Computed values

wurtzite GaN in P63mc, In on Ga's site next to a vacancy of Ga, charge 0, spin 3/2, about Cs symmetry, nucleus: Ga with 4 N at 1.93 to 1.94 Å, 1.94 Å from the atom with the most spin; PBEsol on HSE06 geometries (remark: the isotropic part lacks core polarization); ⁶⁹Ga isotropic hyperfine coupling: -27.3 MHz; ⁶⁹Ga anisotropic hyperfine parameter b (A∥ = a + 2b): 1.08 MHz
β-Ga2O3 in C2/m, Be on Ga's site next to Ti on Ga's site, charge +1, spin 1/2, on the Ga site with 4 O at a mean 1.84 Å and the Ga site with 6 O at a mean 2.00 Å, about Cs symmetry, nucleus: Ga with 4 O at 1.83 to 1.88 Å, 3.35 Å from the atom with the most spin, mean of 2 alike; r²SCAN on HSE06 geometries (remark: the isotropic part lacks core polarization; in a test radical the isotropic part was over 25% off the all-electron value); ⁶⁹Ga isotropic hyperfine coupling: -7.44 MHz; ⁶⁹Ga anisotropic hyperfine parameter b (A∥ = a + 2b): 0.38 MHz
4H-SiC, gallium–chlorine defect pair (Ga_Si–Cl_C), 4H polytype, charge -1, spin 1/2, on the hexagonal site of C and the hexagonal site of Si, about C1 symmetry, nucleus: Ga with 3 C at 1.93 to 1.94 Å and 1 Cl at 2.32 Å, part of the defect, 3.83 Å from the atom with the most spin; r²SCAN on HSE06 geometries (remark: the isotropic part lacks core polarization; in a test radical the isotropic part was over 25% off the all-electron value); ⁶⁹Ga isotropic hyperfine coupling: -0.35 MHz; ⁶⁹Ga anisotropic hyperfine parameter b (A∥ = a + 2b): 0.07 MHz
zinc-blende GaP in F-43m, palladium replacing gallium, charge 0, spin 3/2, about Td symmetry, nucleus: Ga with 4 P at 2.36 Å, 7.7 Å from the atom with the most spin, mean of 12 alike; HSE06 (remark: the ground state is unsure; the isotropic part lacks core polarization); ⁶⁹Ga isotropic hyperfine coupling: 3.44 MHz; ⁶⁹Ga anisotropic hyperfine parameter b (A∥ = a + 2b): 0.52 MHz
sapphire (Al2O3), lanthanum–gallium defect pair (La_Al–Ga_Al), charge -1, spin 1/2, about C1 symmetry, nucleus: Ga with 5 O at 1.98 to 2.26 Å, part of the defect and with the most spin; DD-PBE0 on HSE06 geometries (remark: this charge is never the stable one; the isotropic part lacks core polarization); ⁶⁹Ga isotropic hyperfine coupling: 8851 MHz; ⁶⁹Ga anisotropic hyperfine parameter b (A∥ = a + 2b): 11.8 MHz
cubic GaAs, iridium replacing gallium, charge +1, spin 1/2, about C3v symmetry, nucleus: Ga with 4 As at 2.44 to 2.48 Å, 4.08 Å from the atom with the most spin, mean of 3 alike; PBEsol on HSE06 geometries (remark: sensitive to the k-mesh; rough, as it's sensitive to the k-mesh; the isotropic part lacks core polarization); ⁶⁹Ga isotropic hyperfine coupling: 159 MHz; ⁶⁹Ga anisotropic hyperfine parameter b (A∥ = a + 2b): 7.70 MHz
diamond cubic Si in Fd-3m, chromium–gallium defect pair (Cr_i–Ga_Si), charge +1, spin 2, about Cs symmetry, nucleus: Ga with 4 Si at 2.33 to 2.54 Å and 1 Cr at 2.46 Å, part of the defect, 2.46 Å from the atom with the most spin; DD-PBE0 on HSE06 geometries (remark: the isotropic part lacks core polarization); ⁶⁹Ga isotropic hyperfine coupling: -16.6 MHz; ⁶⁹Ga anisotropic hyperfine parameter b (A∥ = a + 2b): -5.60 MHz
low quartz (SiO2), lithium–gallium defect pair (Li_i–Ga_Si), charge -1, spin 1/2, about C1 symmetry, nucleus: Ga with 4 O at 1.85 to 2.11 Å, part of the defect and with the most spin; DD-PBE0 on HSE06 geometries (remark: this charge is never the stable one; the isotropic part lacks core polarization); ⁶⁹Ga isotropic hyperfine coupling: 4282 MHz; ⁶⁹Ga anisotropic hyperfine parameter b (A∥ = a + 2b): 63.3 MHz
wurtzite AlN in P6_3mc, vacancy–gallium defect pair (v_Al–Ga_Al), charge -2, spin 1/2, about Cs symmetry, nucleus: Ga with 4 N at 1.91 to 1.95 Å, part of the defect, 1.92 Å from the atom with the most spin; DD-PBE0 on HSE06 geometries (remark: the isotropic part lacks core polarization); ⁶⁹Ga isotropic hyperfine coupling: -91.1 MHz; ⁶⁹Ga anisotropic hyperfine parameter b (A∥ = a + 2b): 3.25 MHz
InGaZnO4 in P2/m, lithium–gallium defect pair (Li_Zn–Ga_Zn), Ga and Zn ordered in rows, charge +1, spin 1/2, about C1 symmetry, nucleus: Ga with 5 O at 1.87 to 2.15 Å, part of the defect, 4.14 Å from the atom with the most spin; r²SCAN on HSE06 geometries (remark: the isotropic part lacks core polarization; in a test radical the isotropic part was over 25% off the all-electron value); ⁶⁹Ga isotropic hyperfine coupling: -3.52 MHz; ⁶⁹Ga anisotropic hyperfine parameter b (A∥ = a + 2b): 0.21 MHz